Calculated properties

crystal & symmetry & case & functional & remark & result \\
\hline
Ru4FeGa5 & #123 & (110) slab, 4.2 Å slab & HSE & - & calculated Eg 0.00 eV \\
HfNi2ZnAl4 & I4/mmm & neutral Ni-on-Zn antisite, 32-atom cell & GGA-PBEsol & - & DOS near EF (about ±0.4 eV) 0.450 states/eV per atom \\
YTaN2 & #166 & O_{N} defect, 1 out of 14 & MACE-MPA-0 (machine-learned potential) & - & substitution energy -1.71 eV \\
LaIrSn3 & I4mm & (100) surface, 11.9 Å film & r²SCAN+SOC & - & DOS near EF (about ±0.2 eV) 0.377 states/eV per atom \\
Ga2Ge2O7 & #14 & (010) slab, 14.6 Å slab & r²SCAN & - & electron affinity 5.38 eV \\
NbVIr6 & P-6m2 & - & HSE & - & formation energy per atom -0.68 eV per atom \\
Au6Ag2Zn3 & C2/m & (100) surface, 9.2 Å film & optB88-vdW & - & vacuum work function 4.93 eV \\
NbSi4C5 & #119 & neutral V_{Si} defect (site 2 of 2), 50 atoms per supercell & r²SCAN & - & average outward displacement of the defect's nearest neighbors 0.326 Å; maximum displacement of a host atom from its unrelaxed position 0.500 Å \\
SiO2 & P-1 & Pb substituting for Si (site 2 of 2), 1 in 12 & GGA-PBEsol & doubtful: two programs disagree under PBEsol & substitution energy 7.63 eV \\
CdSn3O4 & P21/m & F substituting for O (site 1 of 4), 1 in 16 & EV93 & - & calculated HOMO-LUMO gap 0.000 eV \\
LaPd8In2 & P-1 & - & r²SCAN & - & unit cell dimension a 4.178 Å; length of lattice vector b 6.544 Å; c 7.562 Å; volumetric mass density 10.70 g/cm³; mean NN distance 2.756 Å; min. internuclear distance 2.703 Å \\
V6MoMn & #123 & - & r²SCAN+rVV10 & - & DOS near EF (about ±0.4 eV) 1.187 states/eV per atom \\
SnGeSi4 & #164 & In_{Sn} defect, 1 out of 6 & OFR2 & - & DOS near EF (about ±0.4 eV) 0.091 states/eV per atom \\
TaV2W2Si10 & #139 & - & optB88-vdW & - & DOS near EF (about ±0.4 eV) 0.289 states/eV per atom \\
Nb4CuSi & #124 & Pt_{Cu} defect, 1 out of 4 & rMS-RPBEl & doubtful: it includes the strain energy of another functional's geometry & substitution energy -1.56 eV \\
SrCaMgAsSb & Cmc21 & (100) surface, 9.0 Å film & r²SCAN & - & ionization energy 3.80 eV \\